At the PBE0-D3(BJ)//ωB97X-D3(BJ) level, the gas-phase dissociative ionization e⁻ + ZnMe(Me-amd) → ZnMe + Me-amd⁺ (rearranged) + 2 e⁻ (Me-amd: N,N'-dimethylacetamidinato) (remark: not checked against measurements) shows a thermodynamic threshold energy at 0 K of 11.71 eV. At the ωB97M-V//ωB97X-D3(BJ) level, the gas-phase dissociative ionization e⁻ + SiCl2(NMe3) → SiCl(NMe3)⁺ + Cl + 2 e⁻ (remark: not checked against measurements) shows a thermodynamic threshold energy at 0 K of 10.23 eV. According to CCSD(T)//ωB97X-D3(BJ), the gas-phase electron-impact dissociative ionization e + CH2OH → HOCH⁺ + H + 2e (parent molecule: hydroxymethyl radical) (remark: not checked against measurements) has a thermodynamic threshold energy at 0 K of 12.34 eV. At the CCSD(T)//ωB97X-D3(BJ) level, the loss of H⁻ from Si2H3 on gas-phase electron attachment to leave neutral SiH2Si (parent molecule: disilenyl radical) (remark: not checked against measurements) shows a thermodynamic threshold energy at 0 K of 1.93 eV. At the ωB97M-V//ωB97X-D3(BJ) level, the gas-phase dissociative ionization e⁻ + ZrCl(OMe)3 → Zr(OMe)3 + Cl⁺ + 2 e⁻ (remark: not checked against measurements) shows a thermodynamic threshold energy at 0 K of 18.18 eV. At the PBE0-D3(BJ)//ωB97X-D3(BJ) level, the gas-phase dissociative electron attachment e⁻ + In(allyl)Me → In(allyl) + CH3⁻ (remark: not checked against measurements; a structure keeps a stray imaginary mode) shows a thermodynamic threshold energy at 0 K of 0.91 eV. At the ωB97M-V//ωB97X-D3(BJ) level, the gas-phase dissociative electron attachment e⁻ + GaH2(OSiMe3) → GaH(OSiMe3) + H⁻ (remark: not checked against measurements) shows a thermodynamic threshold energy at 0 K of 2.56 eV. According to r2SCAN-D4//ωB97X-D3(BJ), the gas-phase dissociative electron attachment e⁻ + SiMe(OEt) → SiMe⁻ + OEt (remark: not checked against measurements; a structure keeps a stray imaginary mode) has a thermodynamic threshold energy at 0 K of 3.44 eV. At the r2SCAN-D4//ωB97X-D3(BJ) level, dissociative electron capture by NiCl yielding Ni⁻ + Cl in the gas phase (remark: not checked against measurements; the double hybrid and the other functionals disagree) shows a thermodynamic threshold energy at 0 K of 2.82 eV. According to B2GP-PLYP-D3(BJ)//ωB97X-D3(BJ), the gas-phase dissociative electron attachment e⁻ + Ir(C5Me5)(C2H4) → Ir(C5Me5)⁻ + C2H4 (remark: not checked against measurements) has a thermodynamic threshold energy at 0 K of 2.34 eV. At the PBE0-D3(BJ)//ωB97X-D3(BJ) level, the electron-induced heterolytic cleavage MgClI → MgCl⁺ + I⁻ in the gas phase (remark: not checked against measurements) shows a thermodynamic threshold energy at 0 K of 8.18 eV. At the B2GP-PLYP-D3(BJ)//ωB97X-D3(BJ) level, the gas-phase dissociative ionization e⁻ + GeH(OH) → GeH⁺ + OH + 2 e⁻ (remark: not checked against measurements) shows a thermodynamic threshold energy at 0 K of 12.01 eV. At the ωB97M-V//ωB97X-D3(BJ) level, the gas-phase ion-pair formation e⁻ + Ga(C5Me5) → Ga⁺ + C5Me5⁻ + e⁻ (remark: not checked against measurements) shows a thermodynamic threshold energy at 0 K of 7.99 eV. According to CCSD(T)//ωB97X-D3(BJ), the gas-phase dissociative ionization e⁻ + P(O)H → PH + O⁺ + 2 e⁻ (remark: not checked against measurements) has a thermodynamic threshold energy at 0 K of 19.30 eV. According to CCSD(T)//ωB97X-D3(BJ), the gas-phase dissociative ionization e⁻ + NEt3 → NEt2 + C2H5⁺ + 2 e⁻ (parent molecule: triethylamine) has a thermodynamic threshold energy at 0 K of 11.27 eV. At the PBE0-D3(BJ)//ωB97X-D3(BJ) level, the reaction V(OH)(g) + e⁻ → V⁺(g) + OH⁻(g) + e⁻ (remark: not checked against measurements) shows a thermodynamic threshold energy at 0 K of 9.50 eV. At the PBE0-D3(BJ)//ωB97X-D3(BJ) level, the gas-phase ion-pair formation e⁻ + GeBr2I → GeBr2⁺ + I⁻ + e⁻ (remark: not checked against measurements) shows a thermodynamic threshold energy at 0 K of 7.61 eV. At the r2SCAN-D4//ωB97X-D3(BJ) level, the gas-phase dissociative ionization e⁻ + TaO(OMe)3 → TaO(OMe)2 + OCH3⁺ (rearranged) + 2 e⁻ (remark: not checked against measurements) shows a thermodynamic threshold energy at 0 K of 12.25 eV. At the r2SCAN-D4//ωB97X-D3(BJ) level, the gas-phase dissociative electron attachment e⁻ + AlMe2F → AlMe2 + F⁻ (remark: not checked against measurements) shows a thermodynamic threshold energy at 0 K of 3.50 eV. At the ωB97M-V//ωB97X-D3(BJ) level, the electron-induced heterolytic cleavage CF3CHFCHF2 → CF3CHFCHF⁺ + F⁻ in the gas phase (parent molecule: 1,1,1,2,3,3-hexafluoropropane) (remark: not checked against measurements) shows a thermodynamic threshold energy at 0 K of 10.57 eV. According to ωB97M-V//ωB97X-D3(BJ), the gas-phase dissociative electron attachment e⁻ + InMe(NEtMe) → In(NEtMe) + CH3⁻ (remark: not checked against measurements) has a thermodynamic threshold energy at 0 K of 0.77 eV. At the PBE0-D3(BJ)//ωB97X-D3(BJ) level, the gas-phase dissociative electron attachment e⁻ + InH2(hmds) → InH(hmds)⁻ + H (hmds: bis(trimethylsilyl)amido) (remark: not checked against measurements) shows a thermodynamic threshold energy at 0 K of 0.91 eV. At the PBE0-D3(BJ)//ωB97X-D3(BJ) level, the gas-phase dissociative electron attachment e⁻ + NEt2 → NEt⁻ + C2H5 (parent molecule: diethylaminyl radical) (remark: not checked against measurements) shows a thermodynamic threshold energy at 0 K of 2.89 eV. At the r2SCAN-D4//ωB97X-D3(BJ) level, the gas-phase reaction e + AlCl2(NH3) → NH3⁺ + AlCl2 + 2e (remark: not checked against measurements) shows a thermodynamic threshold energy at 0 K of 11.13 eV. According to r2SCAN-D4//ωB97X-D3(BJ), the gas-phase dissociative electron attachment e⁻ + AlMe2(AsH3) → AlMe(AsH3) + CH3⁻ (remark: not checked against measurements) has a thermodynamic threshold energy at 0 K of 2.39 eV. According to CCSD(T)//ωB97X-D3(BJ), the gas-phase dissociative ionization e⁻ + MoO2Me → Mo(O)Me⁺ + O + 2 e⁻ (remark: not checked against measurements; some of this molecule's thresholds have a large triples correction) has a thermodynamic threshold energy at 0 K of 14.16 eV. According to r2SCAN-D4//ωB97X-D3(BJ), the gas-phase dissociative ionization e⁻ + SiF3(NMe2) → SiF3⁺ + NMe2 + 2 e⁻ (remark: not checked against measurements) has a thermodynamic threshold energy at 0 K of 13.42 eV. At the B2GP-PLYP-D3(BJ)//ωB97X-D3(BJ) level, the gas-phase electron-impact dissociative ionization RuOF2 + e⁻ → O⁺ + RuF2 + 2e⁻ (remark: not checked against measurements) shows a thermodynamic threshold energy at 0 K of 18.09 eV. At the CCSD(T)//ωB97X-D3(BJ) level, the gas-phase ion-pair formation e⁻ + HNMe2 → CH2NHMe⁺ + H⁻ + e⁻ (parent molecule: dimethylamine) (remark: not checked against measurements) shows a thermodynamic threshold energy at 0 K of 8.97 eV. At the ωB97M-V//ωB97X-D3(BJ) level, the gas-phase ion-pair formation e⁻ + ScCl2(NCO) → ScCl2⁺ + NCO⁻ + e⁻ (remark: not checked against measurements) shows a thermodynamic threshold energy at 0 K of 8.82 eV. At the r2SCAN-D4//ωB97X-D3(BJ) level, the gas-phase electron-impact dissociative ionization e + RuI2(CO) → RuI(CO)⁺ + I + 2e (remark: not checked against measurements; includes a large, rough spin-orbit shift) shows a thermodynamic threshold energy at 0 K of 10.72 eV. At the PBE0-D3(BJ)//ωB97X-D3(BJ) level, the gas-phase ion-pair formation e⁻ + CF2=C=CF2 → C3F3⁺ + F⁻ + e⁻ (parent molecule: tetrafluoroallene) (remark: not checked against measurements) shows a thermodynamic threshold energy at 0 K of 9.93 eV.